First-principles data

With GGA-PBEsol, we obtain for Rh<sub>5</sub>Cu(110) (P4/mmm) (7.6-Å-thick slab) a work function of 5.17 eV.
With PET-OMAD-S (machine-learned potential), we obtain for Sc5GeSeS4 (C2/m) a bulk modulus of 76 GPa.
Calculations on indium incorporated on the magnesium sublattice (site 2 of 3) in Mg<sub>7</sub>Sb (P-6m2) (1/42 substitution) with r²SCAN (remark: doubtful) yield an energy of substitution of -0.39 eV.
With r²SCAN, we obtain for Mg<sub>4</sub>Sn<sub>3</sub>(100) (Immm) (6.5-Å-thick slab) a work function of 3.86 eV.
With HSE, we obtain for a neutral As-on-Ga antisite (site 4 of 4) in InGa4P4As (R3m) (30-atom cell) an average nearest-neighbor outward relaxation at the defect site of 0.126 angstrom and a max. displacement of host atoms of 0.146 angstrom.
Calculations on Ir<sub>4</sub>Pb<sub>3</sub>Ge (Pmm2) with r2SCAN-L yield a near-Fermi-level density of states (DOS, window half-width ≈ 0.4 eV) of 0.409 states/eV per atom.
With r2SCAN+rVV10, we obtain for the (101) surface of Co2ZnAl3 (P4/mmm) (10.9 Å film) a near-Fermi-level density of states (DOS, window half-width ≈ 0.2 eV) of 0.297 states/eV per atom, a spin polarization near E<sub>F</sub> of 27.56 % and a maximum atom-resolved spin moment of 1.508 Bohr magnetons.
With r²SCAN, we obtain for aluminum incorporated on the indium sublattice (next to 8 In, 2 La and 2 Y) in LaYIn<sub>6</sub> (P4/mmm) (1/24 substitution) an energy of substitution of 0.44 eV.
Calculations on Ca<sub>2</sub>SiTe<sub>2</sub>Se<sub>2</sub> (Cmmm) with PBEsol+D3(BJ) (remark: doubtful: it includes the strain energy of another functional's geometry) yield an E<sub>mix</sub> (ref. Ca<sub>2</sub>SiSe<sub>4</sub> and Ca<sub>2</sub>SiTe<sub>4</sub>, both Cmmm) of 60.86 meV per atom.
Calculations on a sheet of LuH2Br (R-3m) (1 layer) with r2SCAN+D4+SOC yield a cleavage energy E<sub>cl</sub> of 0.20 J/m2.
With HSE, we obtain for a neutral yttrium-site vacancy in CaLa<sub>9</sub>Y<sub>2</sub> (P4/mmm) (periodic cell with 24 atoms) a near-Fermi-level density of states (DOS, window half-width ≈ 0.4 eV) of 1.137 states/eV per atom.
Calculations on GaAl<sub>4</sub>P<sub>4</sub>As(100) (Imm2) (5.8-Å-thick slab) with GGA-PBEsol yield a valence band maximum below the vacuum level of 5.47 eV.
With HSE, we obtain for Ti<sub>2</sub>NiAu(110) (P4mm) (6.7-Å-thick slab) a near-Fermi-level density of states (DOS, window half-width ≈ 0.2 eV) of 0.466 states/eV per atom.
Calculations on Zr<sub>3</sub>VN<sub>4</sub> (Pm-3m) with GGA-PBEsol (remark: not the ground state) yield a reflectivity R(λ = 589 nm) of 75.94 %, an index of refraction at 589 nm of 0.623, a k at 589 nm of 2.780, an index of refraction at 193 nm of 2.487 and a k at 193 nm of 1.802.
With r²SCAN, we obtain for niobium incorporated on the titanium sublattice in Ti<sub>2</sub>In<sub>5</sub> (P4/mbm) (1/8 substitution) a near-Fermi-level density of states (DOS, window half-width ≈ 0.4 eV) of 0.579 states/eV per atom.
Calculations on a (001)-oriented film of Pt<sub>6</sub>Ni<sub>2</sub>Al (around 8 Å in thickness, indices relative to the ordered structure's axes) with HSE yield a near-Fermi-level density of states (DOS, window half-width ≈ 0.2 eV) of 0.405 states/eV per atom, a spin polarization near E<sub>F</sub> of -7.50 % and a maximum atom-resolved spin moment of 1.432 Bohr magnetons.
Calculations on nickel incorporated on the cobalt sublattice (site 3 of 3) in Fe<sub>2</sub>Co<sub>3</sub>Pd (P3m1) (x_Ni = 16.7%) with GGA-PBEsol yield a length of lattice vector a of 2.540 angstrom, a cell length c of 12.34 angstrom, a mean distance between the dopant and its 12 nearest neighbours of 2.544 angstrom and a ΔV/V (per-atom volumes) of -0.136 %.
Calculations on a neutral interstitial fluorine atom in ScAl<sub>2</sub>N<sub>3</sub> (Cm) (periodic cell with 36 atoms) with TPSS yield a M<sub>tot</sub> per cell of 1 Bohr magnetons and a maximum atom-resolved spin moment of 0.399 Bohr magnetons.
Calculations on AgCu2I4 (I-4) with vdW-DF2 yield a near-Fermi-level density of states (DOS, window half-width ≈ 0.4 eV) of 0.757 states/eV per atom.
Calculations on CaAuCuGe<sub>2</sub>(100) (I-4m2) (4.2-Å-thick slab) with GGA-PBEsol (remark: doubtful) yield a near-Fermi-level density of states (DOS, window half-width ≈ 0.2 eV) of 0.438 states/eV per atom.
With HSE, we obtain for the (110) surface of Ti2MoAu (Fm-3m) (11.1 Å film) a theoretical band gap of 0.00 eV.
Calculations on the (110) surface of ZrRuIn (Cmcm) (8.1 Å film) with MS-PBEl yield a near-Fermi-level density of states (DOS, window half-width ≈ 0.2 eV) of 0.628 states/eV per atom.
With r2SCAN+D3(BJ)-ATM, we obtain for lutetium incorporated on the scandium sublattice in ScCu<sub>2</sub>O<sub>4</sub> (C2/c) (1/4 substitution) (remark: doubtful: it includes the strain energy of another functional's geometry) an energy of substitution of -0.53 eV.
With r2SCAN+rVV10, we obtain for a neutral phosphorus self-interstitial in B<sub>4</sub>PAsSb<sub>2</sub> (Pmm2) (periodic cell with 64 atoms) (remark: doubtful: the moment doesn't fit the electron count, so bands are partly filled on this k-mesh) a M<sub>tot</sub> per cell of 0.500 Bohr magnetons and a maximum atom-resolved spin moment of 0.049 Bohr magnetons.
With HSE06+BSE, we obtain for ZrGeO4 (I41/a) an E<sub>b</sub> (lowest direct exciton) of 0.499 eV, an excitation energy of the lowest-lying bright excitonic state of 5.452 eV and a 589 nm refractive index with excitonic contributions included of 2.189.
Calculations on a (110) film of Nb2IrPd (about 8 Å thick, with V for the outermost Nb) with GGA-PBEsol yield a near-Fermi-level density of states (DOS, window half-width ≈ 0.2 eV) of 1.007 states/eV per atom.
With r²SCAN, we obtain for Rh substituting for Cu in stannite Cu2ZnSiTe4 (I-42m) (1 in 10) (remark: doubtful) an energy of substitution of 1.23 eV.
Calculations on TiMoVO<sub>6</sub> (P4<sub>2</sub>nm) with MACE-MPA-0 (machine-learned potential) (remark: doubtful: it relaxed to a cell whose proportions differ from the given one's by over 8%; without LO-TO splitting) yield a highest Γ-point phonon frequency of 673 cm⁻¹.
Calculations on Rb<sub>2</sub>SiH<sub>5</sub>F(100) (I4mm) (8.6-Å-thick slab) with HSEsol yield a theoretical minimum direct band gap of 3.473 eV.
Calculations on a 2D sheet of Nb<sub>2</sub>CSSe (P3m1) (number of layers: 3) with rVV10 yield a near-Fermi-level density of states (DOS, window half-width ≈ 0.2 eV) of 0.244 states/eV per atom.
Calculations on LaPtNi<sub>2</sub>Pd<sub>2</sub> (Cmmm) with HSE yield a volume of 16.8 A^3/atom.
Calculations on Mg<sub>2</sub>Cd<sub>3</sub>STe<sub>4</sub>(010) (Cm) (6.7-Å-thick slab) with HISS+SOC yield a conduction band minimum below the vacuum level of 3.26 eV.